Simulation summary

| Formula | System | Method | Remark | Result |
|---|---|---|---|---|
| Ni(iPr-amd)2 adsorbed on Al/Ni-terminated NiAl(110) precovered with 2.4 CH3 per nm² | 1.64 nm² cell, iPr-amd: N,N'-diisopropylacetamidinate | r²SCAN+rVV10//rev-vdW-DF2 | the same calculation in rev-vdW-DF2 missed its lab check on clean surfaces; it binds differently on the clean surface | E_ads − E_ads(clean surface), positive if weaker -0.33 eV |
| Cd-doped AlSb (F-43m, 2.7×10²⁰ cm⁻³, 1.56% of Al sites substituted) | neutral dopant repeated periodically, cell clamped at the dopant-free r2SCAN+rVV10 lattice, SO coupling ignored | TASK on r²SCAN geometries | not checked against measurements | doping-induced valence band edge shift (aligned at the host cores) 0.087 eV; VBM spectral weight 86 %; Cd contribution to the valence band maximum 2.4 %; ΔE_CBM (doped minus undoped, host cores aligned) 0.023 eV; spectral weight retained by the conduction band edge 99 %; Cd character of the CBM 0.4 % |
| gas-phase dissociative ionization e⁻ + Sn(allyl)Me3 → Sn(allyl)Me2 + CH3⁺ + 2 e⁻ | - | CCSD(T)//ωB97X-D3(BJ) | not checked against measurements | 0 K thermochemical threshold energy 12.77 eV |
| substitutional C on an O site with added F near the amorphous SiO2/amorphous InGaZnO4 interface | distance from interface 1 into the amorphous InGaZnO4: 5.4 Å | HSE06 | one site in one model; a metastable level; the glass itself may hold the carrier; includes a wider rearrangement of the stack; an unsure charge correction; this method missed its lab check | E(+4/+3) − EV, with EV of amorphous InGaZnO4 0.79 eV |